First-principles data

Crystal & Symmetry & System & Theory & Remark & Result \\
\hline
KNaS & Pnma, #62 & interstitial H, in the growth regime where the defect forms most readily & r2SCAN with HSE06 band edges & - & defect formation energy at mid-gap 1.56 eV \\
Ca4O6Ru & R-3c, #167 & (01-12) slab, terminated by a half layer of Ca over O & r2SCAN & The ionisation energy lies outside the usual range, so it may be wrong & atom-projected moment m of the Ru atoms closest to the surface 1.07 μ_B \\
Br3La6Si7 & Pmmn, #59 & (011) slab, terminated by Br over Si & r2SCAN & - & work function Φ 3.31 eV \\
RuP3 & P-1 & O on P's site, site 2i at 0.18 0.05 0.94, in the growth that favours it most & r2SCAN with HSE06 band edges & further charges may be stable & defect formation energy at mid-gap 1.95 eV \\
Mn2O9Sr3W & P-3m1, #164 & (10-10) slab, terminated by a half layer of O over SrMnO, 2 O and SrWO & r2SCAN & - & atom-projected moment m of the Mn atoms closest to the surface 2.96 μ_B \\
AsSr & P-62m, #189 & interstitial H, in the growth regime where the defect forms most readily & r2SCAN+rVV10 with HSE06 band edges & further charges may be stable & defect formation energy of the +1 charge state for EF at the valence band edge 0.95 eV; defect formation energy of the -1 charge state for EF at the valence band edge 0.95 eV \\
Na2O5Si2 & P2_1/c, #14 & (10-2) slab, terminated by O over O and Si, from the bulk band edges & r2SCAN & - & ionisation energy 7.58 eV \\
α-quartz O2Si & P3_221, #154 & H–C defect pair (H_{i}–C_{Si}) & r2SCAN & - & metastable (+/0) thermodynamic transition level above the valence band edge 4.12 eV; metastable (0/-) thermodynamic transition level above the valence band edge 3.99 eV \\
beta-O3Sb2 & - & self-trapped electron & r2SCAN & - & energy gain of the trapped state over the delocalized state 0.21 eV; energy level below the conduction band minimum 1.82 eV; lattice distortion energy 1.61 eV \\
α-Al2O3 & R-3c & Ga on Al's site next to Zn on Al's site & HSE06 & some electrons of Ga_Al–Zn_Al(-3) may be the host's own & metastable (2-/3-) thermodynamic transition level above the valence band edge 7.51 eV; metastable (2-/3-) thermodynamic transition level below the conduction band edge 0.60 eV \\
GeO6SbSc & P4_2nm, #102 & As incorporated on the Ge sublattice & r2SCAN with HSE06 band edges & - & number of unpaired electrons in the +1 charge state 0.00; number of unpaired electrons in the 0 charge state 1; number of unpaired electrons in the -1 charge state 0.00 \\
BrCuHgSe & Pmma, #51 & Se-on-Br antisite, atomic position 2e: 0.25, 0, 0.49 & r2SCAN+rVV10 with HSE06 band edges & further charges may be stable & number of unpaired electrons in the 0 charge state 1; number of unpaired electrons in the -1 charge state 0.00 \\
BaO21V8 & P-1, #2 & - & r2SCAN with HSE06 band edges & - & p-type pinning energy E_pin(p) − E_VBM 2.16 eV \\
Au3Sb4Y3 & I-43d, #220 & O incorporated on the Sb sublattice & r2SCAN with HSE06 band edges & further charges may be stable & zero-phonon line for electron capture in charge state 0 0.52 eV; dFC (electron capture, initial charge state 0) 0.07 eV; emission peak energy for radiative electron capture in charge state 0 0.44 eV; photoluminescence linewidth at 300 K for recombination of a conduction-band electron with the defect in charge state 0 0.15 eV \\
ZrO2 & P21/c & Ni migration by the interstitial mechanism, monoclinic, charge +2 & r2SCAN & At the highest saddle the closed shell isn't the lowest electronic state; If the spin changes on the way, to 2 unpaired electrons, the barrier in r2SCAN could be as low as 3.06 eV; If the spin changes on the way, to 2 unpaired electrons, the barrier in HSE06 could be as low as 2.79 eV & energy barrier for migration within the (1 0 0) plane 3.71 eV; upper-bound migration barrier for 3D percolation 3.88 eV \\
chalcopyrite CuGaTe2 & - & Ga-on-Te antisite & r2SCAN+rVV10 with HSE06 band edges & - & number of unpaired electrons in the -1 charge state 0.00; number of unpaired electrons in the -2 charge state 1 \\
CaGa2Se4 & I422 & N on Se's site & HSE06 & - & (+/-) thermodynamic transition level above the valence band edge 0.63 eV; (+/-) thermodynamic transition level below the conduction band edge 2.00 eV \\
Mg5MnRh6 & Cmmm, #65 & Mg and Mn on each other's sites, charge: 0 & r2SCAN & - & formation energy of a close antisite pair 0.09 eV \\
In2S3 & P-3m1, #164 & - & HSE06 & - & calculated energy band gap of an isolated layer 1.91 eV \\
Mg0.75Zn0.25GeO3 & R-3, #148 & random alloy & r2SCAN & - & cell volume per atom 9.7 Å³ per atom \\
full-Heusler AlFe2Nb & - & (110) slab, terminated by AlFe2Nb over AlFe2Nb, from the bulk band edges & r2SCAN & - & ionisation energy 4.62 eV \\
SrRh2O6 & P-31m & (0001) surface, ending in half a plane of Sr over 3 O & r2SCAN & - & atom-projected moment m of the Rh atoms closest to the surface 0.73 μ_B \\
Au2O7Se2 & Pba2, #32 & native O interstitial, equilibrated with the crystal's decomposition phases & r2SCAN+rVV10 with HSE06 band edges & further charges may be stable & defect formation energy at mid-gap 1.15 eV \\
BiCa2NSr & P4/mmm, #123 & N vacancy, in the growth regime where the defect forms most readily & r2SCAN+rVV10 with HSE06 band edges & further charges may be stable & defect formation energy of the +3 charge state for EF at the valence band edge -0.41 eV; defect formation energy of the +2 charge state for EF at the valence band edge -0.94 eV; defect formation energy of the +1 charge state for EF at the valence band edge -0.37 eV; defect formation energy of the 0 charge state for EF at the valence band edge 0.46 eV \\
GeN4SiZn2 & P2_1, #4 & Si vacancy & r2SCAN with HSE06 band edges & further charges may be stable & (2+/+) thermodynamic transition level above the valence band edge 1.52 eV; (2+/+) thermodynamic transition level below the conduction band edge 2.64 eV; (+/0) thermodynamic transition level above the valence band edge 2.14 eV; (+/0) thermodynamic transition level below the conduction band edge 2.02 eV; (0/2-) thermodynamic transition level above the valence band edge 2.82 eV; (0/2-) thermodynamic transition level below the conduction band edge 1.34 eV \\
Cs3AsSe4 & Pnma & (001) surface, ending in Se over 2 Cs & r2SCAN+rVV10 & - & outward shift δz of outer Se atoms with respect to mid-slab 0.09 Å \\
Ba3O12SrW2Zn2 & R3m, #160 & Ho incorporated on the Sr sublattice & HSE06 & further charges may be stable; 4f levels left out & (+/0) thermodynamic transition level above the valence band edge 3.89 eV; (+/0) thermodynamic transition level below the conduction band edge 0.59 eV \\
Ga2Te5 & I4/m, #87 & (101) slab, terminated by Te over Ga, from the bulk band edges & r2SCAN+rVV10 & - & ionisation energy 5.38 eV \\
PuIn3 & Pm-3m & (110) surface, ending in half a plane of In over PuIn & r2SCAN & - & half the trace of the surface stress tensor (tensile positive) 0.4 N/m \\
C16H12MnN2O4 & P-1 & - & r2SCAN+rVV10 & - & E_form -0.26 eV per atom \\
H2O7Ti3 & C2/m, #12 & - & r2SCAN+rVV10 & - & monolayer IP 6.33 eV; monolayer electron affinity 2.81 eV; monolayer thickness excluding van der Waals radii 9.13 Å; d_interlayer (bulk) 7.81 Å; closest interlayer contact distance 1.75 Å \\
BaGeMg & P4/nmm, #129 & Ba and Mg on each other's sites, charge: 0 & r2SCAN & - & formation energy of a close antisite pair 2.97 eV \\